{"formula": "Al(EtCp)Cl2 adsorbed on Al/Ru-terminated RuAl(110)", "xc": "rev-vdW-DF2", "remark": "this method missed its lab check; an adsorbate's ring lies on the surface, and has nearly left its metal", "adsorption energy (negative if bound) [eV]": -3.45, "formation energy (against Al(s), CH4(g), HCl(g) and H2(g)) [eV]": 1.27}
{"formula": "ordered AlSb0.125As0.875", "sg": "F-43m, #216", "case": "Ge(Sb), alloy with an ordered atomic arrangement", "xc": "DFT (r2SCAN)", "unpaired electrons (charge 0)": 1, "unpaired electrons (charge -1)": 0.0, "local moment on the Ge atom (charge 0, in its PAW sphere) [μB]": 0.14}
{"formula": "the aqueous cleavage of the Sc-N bond of ScF2(H2O)-NHSc(OH)2(H2O) (a cluster model of ScN) by HF", "case": "3 further explicit waters, etchant at 1 mol/L, a path on which the metal first binds the new group", "xc": "PBE0-D3(BJ)/SMD//B3LYP-D4", "remark": "this method missed its lab check; the metal has fewer neighbors than in many solids, so may react far more easily than its film; the metal may hold too few waters; ωB97M-V's barriers on metals are below measured ones; forms with a further bridge, which can be much lower, were left out", "Gibbs energy barrier at 25 °C (largest rise from the reactants or any minimum reached first) [kJ/mol]": 44.0, "log10 of the Eyring rate per bond in s⁻¹ (25 °C, 1 mol/L of etchant)": 5.1}
{"formula": "h-BN-like bulk Al0.75Sc0.25N (layers kept flat) with 4.17% cation-site Ca and 4.17% anion-site O substitution", "case": "zero external stress, random alloy modelled by one Al34Sc12Ca2N46O2 SQS", "xc": "HSE06 on r²SCAN+rVV10 geometries", "remark": "not checked against measurements", "highest filled level relative to the wurtzite phase's (aligned at the anions) [eV]": 0.93, "lowest empty level relative to the wurtzite phase's (aligned at the anions) [eV]": -0.34}
{"formula": "the reaction PtCl2(CO)2* → PtCl(CO)2* + Cl* on Si-terminated PtSi(011) (axes b < a < c) precovered with 17.7 Pt per nm²", "case": "1.58 nm² cell", "xc": "rev-vdW-DF2", "remark": "the surface itself rearranges", "Pt-Cl distance in the transition state (breaking bond) [Å]": 2.90, "magnitude of the transition state's imaginary frequency (rigid slab) [cm-1]": 69, "net Bader charge on the adsorbate in the transition state [e]": -0.55, "zero-point correction to the forward barrier [eV]": -0.01}
{"formula": "amorphous mixed oxide of indium, gallium and zinc in the atomic proportions 1:3:2", "case": "O atom (bonded to 3 Ga; 3.51 Å from the defect) at an O vacancy (charge +2; the missing O was bonded to 1 In, 2 Ga and 1 Zn; nearest metals In at 2.0 Å, Ga at 2.3 Å, Zn at 2.4 Å, Ga at 2.4 Å and In at 2.7 Å)", "xc": "LAK on r²SCAN geometries", "remark": "such values missed their lab check; a learned potential made the glass; includes a lasting rearrangement of the glass", "quadrupole coupling C_Q of ¹⁷O [MHz]": 4.78}
{"formula": "ordered Hf0.5Zr0.5O2", "sg": "Pc, #7", "case": "W(Hf)–F(O), polar orthorhombic phase, Hf and Zr in alternate (001) planes, charge -1, spin 1, on the O site with 2 Hf and 1 Zr at a mean 2.11 Å, about C1 symmetry, nucleus: Zr with 7 O at 2.04 to 2.28 Å, 3.39 Å from the atom with the most spin", "xc": "DD-PBE0 on HSE06 geometries", "remark": "not checked against measurements", "quadrupole coupling eQVzz/h of ⁹¹Zr [MHz]": 17.7}
{"formula": "cubic O3Y2", "sg": "Ia-3, #206", "case": "Zr(Y)–Ca(Y), charge +1, spin 1/2, on the Y site with 6 O at a mean 2.28 Å and the Y site with 6 O at a mean 2.28 Å, about C1 symmetry, nucleus: Ca with 6 O at 2.34 to 2.50 Å, part of the defect, 2.5 Å from the atom with the most spin", "xc": "hybrid DFT (HSE06)", "quadrupole coupling eQVzz/h of ⁴³Ca [MHz]": -5.10, "field-gradient asymmetry η": 0.31, "net spin on the atom (in its Voronoi cell) [electrons]": 0.000, "net s spin on the atom (in its PAW sphere) [electrons]": -0.001, "net d spin on the atom (in its PAW sphere) [electrons]": -0.001}
{"formula": "reaction Zr(CH3O)(MeCp)(CH3)* → Zr(CH3O)(CH3)* + (MeCp)* on Si-terminated ZrSi2(021) (axes c < a < b)", "xc": "harmonic transition-state theory on RPBE//rev-vdW-DF2", "log10 of the forward rate constant in s⁻¹ (200 °C)": -1.9, "log10 of the forward rate constant in s⁻¹ (300 °C)": 1.2, "log10 of the forward rate constant in s⁻¹ (400 °C)": 3.4, "log10 of the backward rate constant in s⁻¹ (300 °C, per site at unit coverages)": 4.2}
{"formula": "extra W atom in hydrogenated amorphous silicon carbide (SiC:H) with 42% H", "case": "charge +1 e, most stable site in each amorphous cell, cell-averaged", "xc": "DFT (r2SCAN)", "remark": "this method missed its lab check; the glass is a bond-switching model; an electronic state is unsure", "distance from W to its nearest atom [Å]": 1.69}
{"formula": "amorphous oxide of In and Zn in the atomic ratio 2:1", "case": "O atom (bonded to 3 In and 1 Zn; 3.00 Å from the defect) at an O vacancy holding one H (charge -1; as H on metal; the missing O was bonded to 3 In and 1 Zn; nearest metals In at 1.9 Å, In at 2.1 Å, In at 2.6 Å, Zn at 2.7 Å and In at 2.9 Å)", "xc": "DFT (r2SCAN)", "remark": "not checked against measurements; a learned potential made the glass; it may ionize in a larger cell; metals trap two of the electrons, and in HSE06 such forms are almost never as stable as charge +1; without the cell's charged background, about 0.2 eV higher per unit of positive charge; with the core hole its sign may differ", "initial-state O 1s binding-energy shift (relative to its element's mean in the defect-free film) [eV]": 0.65, "initial-state O 1s binding-energy shift (relative to the same atom without the defect) [eV]": -0.01}
{"formula": "interstitial oxygen near the interface between HfSiO4 and Si(001)", "case": "7.1 Å into the amorphous HfSiO4 from interface 2, the lower (001) face of Si against HfSiO4, bonded to 1 Hf + 1 O at charge 0, bonded to 1 Hf + 1 Si at charge -2", "xc": "TASK", "remark": "one site in one model; shallow levels aren't counted", "stable charge across the gap of Si [e]": -2}